Calculated properties

Mg2SBr2 (P-3m1)
functional: r2SCAN+rVV10
electron effective mass: 0.47 electron masses

Ag2P2O7 (C2/m)
functional: r2SCAN
electron effective mass: 7.40 electron masses

CrSnSe2 (P1)
functional: r2SCAN
electron effective mass: 1.40 electron masses

pyrochlore Ce2Ti2O7
functional: r2SCAN+U
electron effective mass: 1.40 electron masses

K4CuAgAs2 (C2/m)
functional: r2SCAN+rVV10
electron effective mass: 0.43 electron masses

KScP2Se7 (C2)
functional: r2SCAN+rVV10
electron effective mass: 0.56 electron masses

Ca2CeZrAs4 (P2/m)
functional: r2SCAN
electron effective mass: 0.35 electron masses

BaAg2S2 (I41/amd)
functional: r2SCAN+rVV10
electron effective mass: 0.56 electron masses

C20H20Cl4CuN14 (P-1)
functional: r2SCAN+rVV10
electron effective mass: 18.00 electron masses

ZnSnF6 (R-3)
functional: r2SCAN
electron effective mass: 0.55 electron masses

Ca2AgO2(AsO4) (Cmc21)
functional: r2SCAN
electron effective mass: 2.20 electron masses

Tl3VCl6 (P21/c)
functional: r2SCAN+U+rVV10
electron effective mass: 6.10 electron masses